DFT results

Hg2SSe in No. 160, at the lattice parameters of Cd2SSe by DFT-LDA -> lowest zone-centre optic mode frequency (negative when imaginary) 12.35 cm-1
Na2Ag3Cl5 in No. 12, (100) biaxial strain, ε = -3% by DFT (PBEsol) -> unit cell dimension a 13.29 Å, unit cell dimension b 3.808 Å, c-axis lattice parameter 9.126 Å, density 4.462 g/cm3, mean nearest-neighbor separation 2.707 Å, shortest center-to-vertex distance in the Na coordination polyhedron 2.731 Å
W3MoSe7Te in No. 8, [001], [010] shear strain component = +3.38% by DFT (PBE) -> hole effective mass (harmonic mean over directions) 0.953 m0
BaCaCu2O4 in No. 38 by MACE-MPA-0 (machine-learned potential) (remark: without LO-TO splitting) -> highest-frequency Γ mode without LO–TO splitting 616 cm-1